DFT results

Task: estimate the transition-state theory on ωB97M-V//r2SCAN+rVV10 result for the reaction GeCl4(g) + H* → GeCl3* + HCl(g) (exchange with a surface group; the two bonds swap partners) at a surface Si atom on hydrogen-passivated silicon (001) surface with 2×1 periodicity (2.36 nm² cell) (remark: not checked against measurements).
Answer: log10 of the rate constant of crossing the barrier in s⁻¹ (from the adsorbed state, 800 °C) 5.1 and log10 of the rate constant of crossing the barrier in s⁻¹ (from the adsorbed state, 1000 °C) 6.4

Task: estimate the transition-state theory on HSE06-D3(BJ)//r2SCAN+rVV10 with a ωB97M-V cluster correction result for the etch step (*Si)2SiF2 + HF(g) + H2O(g) → (*Si)SiF3 + *SiH + H2O(g) (HF breaking the Si-Si back bond, with H2O as the proton's relay; once the site has reacted with 1 HF) on (100) surface of Si0.5Ge0.5 in the 2×1 reconstruction with one H at each end of every dimer (at the Si that starts bonded to F at 1.60, F at 1.61, Si at 2.34 and Si at 2.35 Å, whose 2.35 Å bond breaks, 1.22 nm² cell) (remark: r2SCAN+rVV10 missed its lab check on barriers; one random arrangement of the alloy).
Answer: log10 of the rate constant of crossing the barrier in s⁻¹ (from the adsorbed state, 25 °C) -11.7, log10 of the rate constant of crossing the barrier in s⁻¹ (from the adsorbed state, 250 °C) -2.0 and log10 of the rate constant of crossing the barrier in s⁻¹ (from the adsorbed state, 600 °C) 3.0

Q: What does transition-state theory on ωB97M-V//r2SCAN+rVV10 give for the reaction N-H* + Si(nPr)Cl3 → N-Si(nPr)Cl2* + HCl (first ligand exchange) on β-Si3N4(0001) bearing 6.0 NH2 groups and 6.0 NH groups per nm² (1.50 nm² cell) (remark: r2SCAN+rVV10 missed its lab check on barriers)?
A: The log10 of the rate constant of crossing the barrier in s⁻¹ (from the adsorbed state, 300 °C) is 7.0 and the log10 of the rate constant of crossing the barrier in s⁻¹ (from the adsorbed state, 400 °C) is 7.7.

Task: estimate the transition-state theory on r2SCAN+rVV10 result for the reaction O-WCl4* + AlHMe2 → O-WHCl3* + AlMe2Cl (ligand swap with a co-reactant; following O-H* + WCl5 → O-WCl4* + HCl; the grafted W is bonded to one O and one OH of the surface) on α-cristobalite SiO2(101) with 4.9 Q3 silanols (single Si-OH) per nm² (1.63 nm² cell) (remark: not checked against measurements; the products lie above the transition state).
Answer: log10 of the rate constant of crossing the barrier in s⁻¹ (from the adsorbed state, 100 °C) 9.6, log10 of the rate constant of crossing the barrier in s⁻¹ (from the adsorbed state, 200 °C) 10.1, log10 of the rate constant of crossing the barrier in s⁻¹ (from the adsorbed state, 300 °C) 10.5 and log10 of the rate constant of crossing the barrier in s⁻¹ (from the adsorbed state, 400 °C) 10.7

Q: What does transition-state theory on r2SCAN+rVV10 give for the etch step (*Ge)(*GeH)2GeH + HF(g) + H2O(g) → (*Ge)(*GeH)GeHF + *GeH2 + H2O(g) (HF breaking the Ge-Ge chain bond, with H2O as the proton's relay) on Ge(110), with one H on each top Ge atom (1.36 nm² cell) (remark: this method missed its lab check on barriers; a lower path may exist)?
A: The log10 of the rate constant of crossing the barrier in s⁻¹ (from the adsorbed state, 25 °C) is -23.3, the log10 of the rate constant of crossing the barrier in s⁻¹ (from the adsorbed state, 250 °C) is -8.9 and the log10 of the rate constant of crossing the barrier in s⁻¹ (from the adsorbed state, 600 °C) is -1.3.